With r2SCAN+rVV10, we obtain for HF adsorbed on bare monoclinic ZrO2(-111) (coverage 0.75 per nm², intact) (remark: at best metastable, as a reacted form is lower in r2SCAN+rVV10) a shortest F(adsorbate)-Zr(surface) bond length of 2.45 Å, a smallest H-acceptor separation among adsorbate-donated F-H···O hydrogen bonds of 1.52 Å and a largest change in fluorine-hydrogen bond length on adsorption of 0.069 Å.